Calculated properties

We ran HISS+SOC on the (010) surface of PbSnS2 (C2/m) (12.3 Å film) (remark: doubtful: the cells may differ in a second way, such as a distortion that only some of them made, so their differences needn't come from the stated change) and found that its ionization energy is 4.99 eV.